Simulation summary

[r²SCAN+U] CrSnO4 [C2/m], at 600 K: median free path of the heat carriers = 20 nm, median v_g of heat-carrying phonons = 4.0 km/s, median τ of heat-carrying phonons = 4.4 ps
[r²SCAN+rVV10] FeBa2S3 [Pnma], at a temperature of 300 K: upper cut-off frequency enclosing 50% of the integrated spectral thermal conductivity κ(ω) for 100 nm grains = 52 cm^-1, upper cut-off frequency enclosing 90% of the integrated spectral thermal conductivity κ(ω) for 100 nm grains = 111 cm^-1
[r²SCAN+U] MnNiTeO6 [P4_2nm]: mean on-site interatomic force constant (IFC) for Ni = 246 N/m, mean on-site interatomic force constant (IFC) for Mn = 415 N/m, mean on-site interatomic force constant (IFC) for Te = 644 N/m, mean on-site interatomic force constant (IFC) for O = 245 N/m
[DFT (r2SCAN)] zinc-blende AlP: constant-volume specific heat capacity at 298 K = 0.705 kJ/(kg K)
[DFT (r2SCAN)] Pd3Ca2Ge [R-3m], Ge 3d core level, reference: germanium, in space group 227: binding energy relative to the Fermi level = 28.96 eV, core-level shift = -0.40 eV, ΔBE (initial-state contribution) = -0.09 eV, screening contribution to ΔE_B = -0.31 eV
[DFT (r2SCAN)] BaCF [C2/m]: max. phonon frequency = 1908 cm^-1, arithmetic mean of the phonon frequencies = 268 cm^-1, Debye characteristic temperature from the first moment of the phonon spectrum = 514 K, width of the largest phonon bandgap = 1574 cm^-1, energy of zero-point lattice vibrations = 49.8 meV per atom, constant-volume specific heat capacity at 298 K = 0.393 kJ/(kg K)
[DFT (r2SCAN)] Al5As3Se3 [Pmm2] (remark: signs depend on the cell's orientation): d15 = -3.0 pC/N, d24 = -5.2 pC/N, d31 = -0.5 pC/N, d32 = -0.5 pC/N, d33 = 0.4 pC/N
[r²SCAN with spin–orbit coupling] InLaO3 [Imma], n-type carriers: thermoelectric power (TEP) at 900 K with doping of 1e+18 per cubic centimetre = -538 μV K⁻¹, thermoelectric power (TEP) at 900 K with doping of 1e+19 per cubic centimetre = -342 μV K⁻¹, thermoelectric power (TEP) at 900 K with doping of 1e+20 per cubic centimetre = -159 μV K⁻¹